First-principles data

rhombohedral Ge1 Hg1 O3 in R-3c, no. 167 | MACE-MPA-0 (machine-learned potential) (remark: without LO-TO splitting) | highest Γ-point phonon frequency: 605 cm⁻¹
cubic Mg1 Ti3 in Pm-3m, no. 221 | r2SCAN (remark: without LO-TO splitting) | highest Γ-point phonon frequency: 306 cm⁻¹
triclinic C6H2B2Cl2O4 in P-1, no. 2, at p = 4 GPa | HSE06+D3 (remark: without LO-TO splitting) | highest Γ-point phonon frequency: 3312 cm⁻¹
tetragonal Ba2 Mn1 O6 S1 in P4/mmm, no. 123 | MACE-MPA-0 (machine-learned potential) (remark: not the ground state; without LO-TO splitting) | highest Γ-point phonon frequency: 744 cm⁻¹
hexagonal Al1 Co5 in P-62m, no. 189 | PBEsol (remark: without LO-TO splitting) | highest Γ-point phonon frequency: 366 cm⁻¹
rhombohedral Pd6 Te1 in R-3m, no. 166 | PET-OMat-S (machine-learned potential) (remark: without LO-TO splitting) | highest Γ-point phonon frequency: 194 cm⁻¹
cubic plutonium monosilicide (PuSi) in Pm-3m, no. 221 | PBEsol (remark: without LO-TO splitting) | highest Γ-point phonon frequency: 221 cm⁻¹
orthorhombic Al2 As3 In2 Sb1 in Fmm2, no. 42 | SevenNet-0 (machine-learned potential) (remark: without LO-TO splitting) | highest Γ-point phonon frequency: 308 cm⁻¹
hexagonal arsenic pentachloride (AsCl5) in P63/mmc, no. 194 | LDA (remark: without LO-TO splitting) | highest Γ-point phonon frequency: 397 cm⁻¹
cubic Po3 Sc4 Te1 in Pm-3m, no. 221 | PBEsol (remark: without LO-TO splitting) | highest Γ-point phonon frequency: 197 cm⁻¹
Nb2InO6 in C2/m | SevenNet-0 (machine-learned potential) (remark: without LO-TO splitting) | highest Γ-point phonon frequency: 692 cm⁻¹
tetragonal Li1 O6 Ru1 Sr2 in I4/m, no. 87 | SevenNet-0 (machine-learned potential) (remark: without LO-TO splitting) | highest Γ-point phonon frequency: 713 cm⁻¹
orthorhombic sodium antimonate (NaSbO3) in Cmcm, no. 63 | PBEsol (remark: without LO-TO splitting) | highest Γ-point phonon frequency: 804 cm⁻¹
Ag7Ni2 in I4/mmm | PET-OMat-S (machine-learned potential) (remark: without LO-TO splitting) | highest Γ-point phonon frequency: 204 cm⁻¹
orthorhombic Bi1 O7 Sc3 in Cmcm, no. 63 | SevenNet-0 (machine-learned potential) (remark: without LO-TO splitting) | highest Γ-point phonon frequency: 724 cm⁻¹
tetragonal Cu2 Na1 Se4 V1 in P-42m, no. 111 | MACE-MPA-0 (machine-learned potential) (remark: without LO-TO splitting) | highest Γ-point phonon frequency: 320 cm⁻¹